DFT results

When an O atom (bonded to 3 Ga and 1 Zn; 2.96 Å from the defect) at an O vacancy with one H 2.6 Å away (charge -1; as H on metal; the missing O was bonded to 1 Ga and 3 Zn; the metals nearest to the vacant site are Ga at 1.5 Å, Zn at 1.7 Å, Zn at 1.8 Å, Zn at 3.0 Å and Ga at 3.3 Å) in amorphous multicomponent oxide with In, Ga and Zn cations in a mole ratio of 1:3:2 is calculated with DFT-r2SCAN (remark: not checked against measurements; a learned potential made the glass; metals trap two of the electrons, and in HSE06 such forms are almost never as stable as charge +1; without the cell's charged background, about 0.2 eV higher per unit of positive charge; with the core hole its sign may differ), the initial-state O 1s binding-energy shift (relative to its element's mean in the defect-free film) is 0.25 eV and the initial-state O 1s binding-energy shift (relative to the same atom without the defect) is -0.02 eV. We ran B2GP-PLYP-D3(BJ)//ωB97X-D3(BJ) on the gas-phase dissociative ionization e⁻ + Co(C2Me2)(CO)2(NO) → Co(C2Me2)(CO)(NO)⁺ + CO + 2 e⁻ (C2Me2: 2-butyne) (remark: not checked against measurements) and found that its thermochemical threshold energy at 0 K is 8.18 eV. When an ordered monolayer of the alkene C20H40 (Ge-H* + R-CH=CH2 → Ge-CH2CH2R*, R = octadecyl) on Ge(111), with one H on each top Ge atom is calculated with BEEF-vdW on rev-vdW-DF2 geometries (remark: this kind of calculation missed its lab check), the packing density with the lowest energy per molecule (out of 3.61 and 4.81) is 4.81 molecules/nm². We ran r²SCAN on r²SCAN+rVV10 geometries on a surface Mo atom (bonded to O and 10 Mo, and to O of the adsorbate; 1.1 Å below the adsorbate-free surface's top heavy atom) beside reacted BuPO3H2 (split into C4H10O3P (on Mo) and H (on O)) on Mo(110), with half a layer of O in threefold hollows (2×1) (coverage 0.55 per nm²) (remark: other products may be lower) and found that its Bader charge of Mo (ground state) is 0.58 e and its Bader charge of Mo (with the core hole, counting its charge) is 0.14 e. We ran DFT-HSE06 on an O vacancy with added 2 Cl near the interface of SiO2 on Si(001) (model 2) (0.8 Å into the Si from interface 1) (remark: one site in one model; includes a wider rearrangement of the stack; not checked against measurements) and found that its binding energy (positive if bound) relative to 2 free Cl atoms (charge 0 before and after) is 5.18 eV, its binding energy (positive if bound) relative to 2 free Cl atoms (Fermi level at the VBM of Si) is 5.18 eV, its binding energy (positive if bound) relative to 2 free Cl atoms (Fermi level at mid-gap of Si) is 5.18 eV and its binding energy (positive if bound) relative to 2 free Cl atoms (Fermi level at the CBM of Si) is 5.18 eV. We ran RPBE//r²SCAN+rVV10 on the etch step (*C)3CH + I(g) → (*C)3C• + HI(g) (I• taking H) on diamond(111), with one H on each top C atom (0.88 nm² cell) (remark: not checked against measurements; without the halogen atom's spin-orbit coupling) and found that its reaction energy (from the separated reactants to the separated products) is 0.90 eV. We ran PBEsol (partly with r²SCAN force constants) + T-matrix and Boltzmann transport on N on O's site in bixbyite In2O3 (Ia-3) (charge -1, no free-carrier scattering, 1e20 defects/cm³) (remark: the same calculation in r2SCAN missed its lab check on dopants that give free carriers; the defect's scattering is probably a little low) and found that its lattice thermal conductivity at 300 K (with only the defect's force-constant change) is 12.6 W/(m K). We ran DFT-HSE06 on Mg_Hf–Cu_i in monoclinic HfO2 (charge +2, spin 1/2, about C1 symmetry, nucleus: O with 2 Hf at 2.12 to 2.17 Å and 1 Mg at 2.15 Å, with the most spin) and found that its isotropic ¹⁷O hyperfine coupling a is -44.6 MHz, its axial ¹⁷O hyperfine coupling b (A∥ = a + 2b) is -121 MHz, its quadrupole coupling eQVzz/h of ¹⁷O is -14.6 MHz, its field-gradient asymmetry η is 0.28, its net spin on the atom (in its Voronoi cell) is 0.810 electrons and its net s spin on the atom (in its PAW sphere) is 0.011 electrons. When the step in which adsorbed CHC(O)CHCO and adsorbed O react to give adsorbed CC(O)CHCO and adsorbed OH on Rh(100) is calculated with r²SCAN+rVV10//rev-vdW-DF2 (remark: not checked against measurements), the reaction energy (each species adsorbed separately) is 0.05 eV. When an O atom (neighbours Zn at 1.86 Å (which has 4 O), Zn at 2.01 Å (5 O), In at 2.12 Å (5 O), In at 2.27 Å (5 O); 2.72 Å from the defect) at an O vacancy (charge 0; the missing O was bonded to 2 In and 2 Zn; nearest metals In at 1.6 Å, Zn at 1.9 Å, In at 2.2 Å, Zn at 2.7 Å and In at 3.8 Å) in amorphous indium zinc oxide with an atomic In:Zn ratio of 5:1 is calculated with HSE06 on r²SCAN geometries (remark: such values missed their lab check; a learned potential made the glass; it may ionize in a larger cell), the quadrupole coupling C_Q of ¹⁷O is 1.09 MHz and the field-gradient asymmetry η is 0.48. When interstitial O near the orthorhombic Hf0.5Zr0.5O2(100)/amorphous Al2O3 interface (z = 4.1 Å into a-Al2O3 (z = 0 at interface 1), nearest bonded atoms 3 Al at q = 0 and 3 Al at q = -2) is calculated with HISS (remark: one site in one model; shallow levels aren't counted; the defect moves or rebonds away from this site), the stable charge with the Fermi level at the VBM of orthorhombic Hf0.5Zr0.5O2 is 0.00 e and the stable charge with the Fermi level at the CBM of orthorhombic Hf0.5Zr0.5O2 is -2 e. We ran DFT-HSE06 on C on Ga's site with added H near the interface of Al2O3 on GaN(0001) (3.3 Å into the GaN from interface 1, the Ga face, (0001), of GaN against Al2O3) (remark: one site in one model; not checked against measurements) and found that its binding energy (positive if bound) relative to a free H atom (charge 0 before and after) is 3.61 eV and its binding energy (positive if bound) relative to a free H atom (Fermi level at the CBM of GaN) is 3.47 eV.